Calculated properties

| crystal | symmetry | case | functional | remark | result |
|---|---|---|---|---|---|
| diamond cubic Si | - | iridium in an interstitial position, N↑ − N↓ equivalent to 1 μB at q = 0 and 0 μB at q = -1 | HISS | such values missed their lab check | Franck–Condon energy EFC in final charge state 0, from the ground-state geometry of initial charge state -1 0.23 eV; Huang–Rhys S of the final charge state 0 after a vertical transition at the geometry of charge state -1 19; effective phonon frequency ħΩ for charge state 0 in the 0/-1 configuration coordinate diagram 12 meV; Franck–Condon energy EFC in final charge state -1, from the ground-state geometry of initial charge state 0 0.20 eV; Huang–Rhys S of the final charge state -1 after a vertical transition at the geometry of charge state 0 18; effective phonon frequency ħΩ for charge state -1 in the 0/-1 configuration coordinate diagram 11 meV |
| HfCl4 on GaN(10-10) with every top Ga capped by one NH2 and every top N capped by one H | - | molecular adsorbate, areal density 1.01 nm⁻² | HSE06-D3//r²SCAN+rVV10 | not checked against measurements | adsorbate binding energy Eb (more negative = stronger binding) -2.66 eV |
| bare monoclinic HfO2(-111) | - | ordered monolayer of the amine C6H7N (R-NH2 → RNH2*, R = phenyl) | optB88-vdW on rev-vdW-DF2 geometries | this kind of calculation missed its lab check; at one density or more, protons moved, so the layer isn't quite the equation's product | coverage Γ with the lowest energy per adsorbed molecule (2.29 or 4.58) 2.29 molecules/nm² |
| amorphous In2O3 with an O vacancy | - | - | HSE06 hybrid DFT | a learned potential made the glass; not checked against measurements | inter-sample standard deviation of the long-range activation barrier for migration from the deepest site, charge state +2 0.20 eV |
| diamond-cubic Ge | Fd-3m | interstitial Pd, in the lowest form on its migration path | HSE06 hybrid DFT | the same calculation in r2SCAN missed its lab check | V_rel (q = 0) 14.2 Å3 |
| surface formed by adsorbing HCl on bare AlN(10-10) at an areal density of 6.5 nm⁻² | - | removal of one surface atom as NH3(g), 0.93 nm² slab cell | r²SCAN+rVV10 | not checked against measurements; an upper bound | E_rem, lowest value among the sites found, any ligands sourced from the surface 4.78 eV |
| amorphous mixed oxide of indium, gallium and zinc in the atomic proportions 1:3:2 | - | Ga atom (bonded to 4 O; 2.64 Å from the defect) at an O vacancy (charge +2; the missing O was bonded to 1 In and 3 Ga; nearest metals Ga at 2.2 Å, In at 2.3 Å, Ga at 2.5 Å, Ga at 2.6 Å and Ga at 3.0 Å) | r2SCAN meta-GGA | such values missed their lab check; a learned potential made the glass | gallium-71 quadrupolar coupling C_Q 29.9 MHz; ηQ 0.63 |
| the gas-phase dissociation RhH(CO)⁻ → RhH⁻ + CO | - | - | ωB97M-V//ωB97X-D3(BJ) | not checked against measurements | dissociation energy D_0 2.29 eV |